Calculations on WAlSe$_{4}$ in C2/m with r2SCAN meta-GGA yield a reflectance at 589 nm of 41.35 %, an extinction coefficient at 589 nm of 2.109, a refractive index at 193 nm of 2.017 and an extinction coefficient at 193 nm of 2.023.